Calculated properties

With DFT-LDA, we obtain for Ti3Sn (space group Cmcm) (at 4 gigapascals) a density of states within about 0.2 eV of the Fermi level of 0.884 states/eV per atom.

With HSE06 hybrid DFT, we obtain for LuPt5As (space group P4/mmm) a density of states within about 0.2 eV of the Fermi level of 0.145 states/eV per atom.

With DFT (PBEsol), we obtain for B2 IrAl a density of states within about 0.2 eV of the Fermi level of 0.313 states/eV per atom and a mean Fermi velocity of 4.156 10⁵ m/s.

Calculations on ZrMoCN (space group R3m) (at 12 gigapascals) with r2SCAN meta-GGA yield a density of states within about 0.2 eV of the Fermi level of 0.343 states/eV per atom and a mean Fermi velocity of 5.334 10⁵ m/s.